We ran HSE06 on a neutral Mo vacancy (site 3 of 3) in NbMo5 in C2/m (36-atom cell, Nb-rich) (remark: doubtful: it includes the strain energy of another functional's geometry) and found that its energy of formation is 4.2 eV. When a neutral manganese-on-copper antisite in Mn3CuAl4 in P4/mmm, tetragonal (32-atom simulation cell, with respect to the elemental phases) is calculated with r²SCAN+rVV10 (remark: doubtful: it includes the strain energy of another functional's geometry), the energy of formation is 0.3 eV. When a neutral Pd-on-Mg antisite in MgFe2Pd9 in P4/mmm (48-atom cell, from the pure elements) is calculated with PBEsol, the energy of formation is 1.7 eV. We ran PET-OMAD-S (machine-learned potential) on a neutral palladium self-interstitial in Zr3Pd3Zn2Al in Amm2, orthorhombic (27-atom simulation cell, with respect to the elemental phases) and found that its energy of formation is 1.2 eV. When a neutral magnesium vacancy in CaMg6Y2 in P-31m, trigonal (54-atom simulation cell, with respect to the elemental phases) is calculated with HSE06 (remark: doubtful: it includes the strain energy of another functional's geometry), the energy of formation is 1.3 eV. When a neutral K vacancy in KAg2SbSe4 in I-42m (32-atom cell, from the pure elements) is calculated with PBEsol, the energy of formation is 3.0 eV. We ran PET-OMAD-S (machine-learned potential) on a neutral copper vacancy (site 1 of 3) in ZrCu7Al5 in C2, monoclinic (26-atom simulation cell, with respect to the elemental phases) and found that its energy of formation is 1.4 eV. We ran vdW-DF2 on a neutral Sn-on-Ca antisite (site 2 of 2) in Ca3LaSn12 in P4/mmm (32-atom cell, from the pure elements) (remark: doubtful: it includes the strain energy of another functional's geometry) and found that its energy of formation is 2.7 eV. We ran PBEsol on a neutral bromine vacancy (4-fold site) in Rb2NaScBr6 in I4/m, tetragonal (30-atom simulation cell, with respect to the elemental phases) and found that its energy of formation is 3.6 eV. We ran LDA on a neutral Ti vacancy in TiCuSb in I4/mmm (30-atom cell, from the pure elements) (remark: doubtful: it includes the strain energy of another functional's geometry) and found that its energy of formation is 0.8 eV. When a neutral Pd vacancy (next to 4 Ag and 8 Pd) in Pd6NiAg in P4/mmm (32-atom cell, from the pure elements) is calculated with PBEsol, the energy of formation is 1.2 eV. We ran r2SCAN on a neutral indium self-interstitial in InCr4NiSe8 in F-43m, cubic (28-atom simulation cell, with respect to the elemental phases) (remark: doubtful) and found that its energy of formation is 0.9 eV. When a neutral antimony vacancy (site 2 of 3) in Ga7As2Sb5 in I-4m2, tetragonal (28-atom simulation cell, with respect to the elemental phases) is calculated with PBEsol, the energy of formation is 2.7 eV. When a neutral germanium vacancy (next to 4 Sn) in ordered Sn0.5Ge0.5 in P-4m2, tetragonal (32-atom supercell, Ge-rich conditions) is calculated with r2SCAN (remark: doubtful), the energy of formation is 1.3 eV. When neutral oxygen at an interstitial site in Ti2CdC MAX phase (32-atom simulation cell, with respect to the elemental phases) is calculated with r2SCAN, the energy of formation is -3.7 eV. When a neutral zirconium vacancy in ordered Hf0.5Zr0.5S1.5Te0.5 in P-3m1, trigonal (36-atom simulation cell, with respect to the elemental phases) is calculated with MACE-MPA-0 (machine-learned potential) (remark: doubtful: it includes the strain energy of another functional's geometry), the energy of formation is 4.7 eV. We ran SevenNet-0 (machine-learned potential) on a neutral niobium vacancy in ZnNbF6 in R-3, rhombohedral (32-atom simulation cell, with respect to the elemental phases) and found that its energy of formation is 7.1 eV. We ran r²SCAN+D3(BJ) on a neutral gallium-on-indium antisite in ordered In0.5Ga0.5As0.5Sb0.5 in P-4m2, tetragonal (32-atom simulation cell, with respect to the elemental phases) and found that its energy of formation is 0.0 eV. We ran HSE06 on a neutral C interstitial in CaPt2AlSi in P4/nmm (30-atom cell, from the pure elements) (remark: doubtful: it includes the strain energy of another functional's geometry) and found that its energy of formation is 1.8 eV. When a neutral niobium vacancy in Ta3Nb2VC6 in C2/m, monoclinic (36-atom simulation cell, with respect to the elemental phases) is calculated with HSE06 (remark: doubtful: it includes the strain energy of another functional's geometry), the energy of formation is 4.5 eV. We ran PET-MAD-S 1.6 (machine-learned potential) on a neutral magnesium-on-niobium antisite in MgNbZn2 in P4/mmm, tetragonal (32-atom simulation cell, with respect to the elemental phases) and found that its energy of formation is 0.1 eV. When a neutral zinc vacancy (site 4 of 4) in ordered Hg0.2Zn0.8S0.6Se0.4 in Imm2, orthorhombic (30-atom simulation cell, with respect to the elemental phases) is calculated with r²SCAN+rVV10, the energy of formation is 4.1 eV. When a neutral tungsten vacancy in WCl4 in C2/m, monoclinic (40-atom supercell, Cl-rich conditions) is calculated with r²SCAN+rVV10, the energy of formation is -1.2 eV. When a neutral silicon-on-molybdenum antisite in MoSi in P4/nmm, tetragonal (32-atom supercell, Mo-rich conditions) is calculated with PBEsol, the energy of formation is 3.0 eV. When a neutral cobalt-on-nickel antisite in MgCoNi2C in P4/mmm, tetragonal (30-atom simulation cell, with respect to the elemental phases) is calculated with AM05 (remark: doubtful: it includes the strain energy of another functional's geometry), the energy of formation is 0.1 eV. We ran optB88-vdW on a neutral magnesium self-interstitial in Ca3Mg7Ag4 in C2/m, monoclinic (42-atom simulation cell, with respect to the elemental phases) (remark: doubtful: it includes the strain energy of another functional's geometry) and found that its energy of formation is 0.7 eV. We ran PBEsol on a neutral cadmium vacancy (site 3 of 3) in CsLiCd3O4 in Cm, monoclinic (27-atom simulation cell, with respect to the elemental phases) and found that its energy of formation is 4.0 eV. When neutral nitrogen at an interstitial site in Rh3Pt in Pm-3m, cubic (32-atom supercell, Pt-rich conditions) is calculated with PBEsol, the energy of formation is 1.3 eV. When a neutral Ge-on-Zn antisite (5-fold site) in Sr2PtZn3Ge4 in P-4m2 (30-atom cell, from the pure elements) is calculated with PBEsol, the energy of formation is 0.3 eV. When a neutral Sc vacancy (next to 2 S and 4 Se) in Sc5Se4S in I4/m (30-atom cell, from the pure elements) is calculated with LDA (remark: doubtful: it includes the strain energy of another functional's geometry), the energy of formation is 1.5 eV. When a neutral gallium vacancy (site 1 of 3) in Ga3Al3P5Sb in P3m1, trigonal (36-atom simulation cell, with respect to the elemental phases) is calculated with r2SCAN, the energy of formation is 4.3 eV. We ran SG4 on a neutral arsenic-on-phosphorus antisite (site 2 of 2) in ordered GaP0.25As0.75 in Pm, monoclinic (32-atom simulation cell, with respect to the elemental phases) (remark: doubtful: it includes the strain energy of another functional's geometry) and found that its energy of formation is 0.2 eV.